Calculated properties

With rev-vdW-DF2 with HSE06 band edges, we obtain for the Sb(Si) defect in 3C-SiC (atoms exchanged with reservoirs of the pure elements) (remark: not checked against measurements) a defect formation energy with E_F halfway between the VBM and CBM of 3.27 eV and a thermodynamically stable charge state at E_F = E_VBM + E_g/2 of 1 e.

With HSE, we obtain for the Si(i) defect in rutile (TiO2) (atoms exchanged with reservoirs of the pure elements) (remark: a lower state may be missing; not checked against measurements) a defect formation energy with E_F halfway between the VBM and CBM of -6.44 eV, a thermodynamically stable charge state at E_F = E_VBM + E_g/2 of 4 e and a ΔE_f(q = +4) with the Fermi energy at the VBM of -13.26 eV.

With HSE, we obtain for the Li(i) defect in monoclinic HfO2 (atoms exchanged with reservoirs of the pure elements) (remark: a lower state may be missing; not checked against measurements) a defect formation energy with E_F halfway between the VBM and CBM of -0.91 eV, a thermodynamically stable charge state at E_F = E_VBM + E_g/2 of 1 e, a ΔE_f(q = +1) with the Fermi energy at the VBM of -3.75 eV and a ΔE_f(q = 0) with the Fermi energy at the VBM of 1.68 eV.